Within r2SCAN+SOC, Ru₄Ir₅ (I4/mmm, no. 139) is found to have a computed Eg of 0.00 eV.

β-KBH₄ was studied in HISS, where its computed Eg equals 8.05 eV.

Within AM05, the La₃B₄(100) surface (Immm, no. 71) (film 7.9 angstroms in thickness) is found to have a computed Eg of 0.00 eV.

MnCuGa (P-62m) was studied in r2SCAN+rVV10, where its computed Eg equals 0.00 eV.

A (11-20)-cut slab of Sc₂SnN (thickness: approx. 10 Å, indexing: ordered cell, substitution: Al for outermost Sc) was studied in HSEsol, where its computed Eg equals 0.00 eV.

Within PBEsol, the LaRhGeO(101) surface (P4/nmm, no. 129) (film 11.1 angstroms in thickness) is found to have a computed Eg of 0.00 eV.

Within HSE06, the BaRh₂Zn(11-20) surface (R-3m, no. 166) (film 8.8 angstroms in thickness) is found to have a computed Eg of 0.00 eV.

Within GW (G₀W₀@r2SCAN), the (110) surface of NiTaO4 (I41md) (7.0 Å film) is found to have a computed Eg of 1.90 eV.

A sheet of ThOHCl (R-3m) (2 layers) was studied in HISS, where its computed Eg equals 6.20 eV.

the CsNa₅Bi₂(11-20) surface (P3m1, no. 156) (film 5.4 angstroms in thickness) was studied in HSE06, where its computed Eg equals 0.48 eV.

Within mBJ, Ag₃AuHg₂O₈ (P-1, no. 2) is found to have a computed Eg of 1.35 eV.

A (001)-cut slab of ScPdIn₂ (approximately 11 Å thick, indexed in the unit cell of the ordered structure) was studied in HSE06, where its computed Eg equals 0.00 eV.

In experiments on bulk La2Sb (I4/mmm), the band gap is 0 eV (a metal, no gap). Within r2SCAN+SOC, the La₂Sb(100) surface (P4/nmm, no. 129) (film 9.2 angstroms in thickness) is found to have a computed Eg of 0.00 eV.

Within HSE06, a (101)-cut slab of Nb₂Pt (thickness ≈ 12 Å, V substituted for the outermost Nb) is found to have a computed Eg of 0.00 eV.

Within r2SCAN+D4, the MgCd₂SSe₂(100) surface (Cmc2₁, no. 36) (film 18.9 angstroms in thickness) is found to have a computed Eg of 2.24 eV.

A (001)-cut slab of PbCl₂ (thickness ≈ 9 Å, Br substituted for the outermost Cl) was studied in r2SCAN+rVV10, where its computed Eg equals 3.54 eV.